Simulation summary

When zinc-blende manganese monoxide is calculated with HSE (remark: doubtful), the computed bandgap energy is 0.26 eV. When MnO (manganosite, Fm-3m) is measured, the band gap is 3.6 eV. When Mn2N (space group P63/mmc) (+3.6% biaxial strain in the (0001) plane) is calculated with HSE12s, the DOS within ~0.2 eV of E$_F$ is 0.288 states/eV per atom, the energy relative to the unstrained structure is 33.62 meV per atom and the average in-plane stress (σ$_{xx}$ + σ$_{yy}$)/2 (tensile > 0) is 15.47 GPa.